half-Heusler TaRuSb, electron carriers by HSE06+SOC -> S at carrier concentration 1e+18 cm⁻³ and T = 600 K -543 μV K⁻¹, S at carrier concentration 1e+19 cm⁻³ and T = 600 K -347 μV K⁻¹, S at carrier concentration 1e+20 cm⁻³ and T = 600 K -166 μV K⁻¹, S at carrier concentration 1e+21 cm⁻³ and T = 600 K -80 μV K⁻¹